Computed values

| formula | symmetry | method | formation energy from the elements [eV per atom] |
|---|---|---|---|
| Na5MgSiAs | Pmmn | GGA-PBE | -0.2 |